First-principles data

[SevenNet-l3i5+D3(BJ) (machine-learned potential)] GeSiN2O (Cm), (010)-oriented surface, 6.0 Å film: surface formation energy = 2.1 J m-2
[PET-MAD-S 1.6+D3(BJ) (machine-learned potential)] Sr2ZrTiO6 (I4/m), (100)-oriented surface, 8.4 Å film: surface formation energy = 1.5 J m-2
[WC] MoMn (Cmmm), (010) surface, 4.2 Å film (remark: doubtful: it includes the strain energy of another functional's geometry): surface formation energy = 3.1 J m-2
[EAM (force field)] TiMo (Cmmm), (100)-oriented surface, 11.1 Å film: surface formation energy = 2.0 J m-2
[r2SCAN+rVV10] VWSi4 (Cmmm), (010)-oriented surface, 15.6 Å film (remark: doubtful: it includes the strain energy of another functional's geometry): surface formation energy = 2.7 J m-2
[PBEsol] Pd2GeSi (P21/m), (010)-oriented surface, 5.2 Å film: surface formation energy = 1.4 J m-2
[PET-OMat-S (machine-learned potential)] alpha-cristobalite SiO2 (P41212), (001) surface, 8.9 Å film: surface formation energy = 1.9 J m-2; vs measured: SiO2 (amorphous): mean surface energy 0.26 J/m² (296 K, total surface energy, anhydrous, heat of solution)
[LAK] half-Heusler TaFeSb, (110)-oriented surface, 10.4 Å film (remark: doubtful: it includes the strain energy of another functional's geometry): surface formation energy = 2.0 J m-2
[r2SCAN] YPtGa (P-62m), (10-10)-oriented surface, 6.3 Å film: surface formation energy = 1.6 J m-2
[LDA] Ag4WO4 (I4/mmm), (110) surface, 9.9 Å film: surface formation energy = 0.5 J m-2
[AM05] AgInGe2O6 (R-3), (11-20)-oriented surface, 10.4 Å film (remark: doubtful: it includes the strain energy of another functional's geometry): surface formation energy = 0.5 J m-2
[PET-MAD-S 1.6 (machine-learned potential)] lautite (CuAsS) (Pnma), (010)-oriented surface, 3.8 Å film: surface formation energy = 0.4 J m-2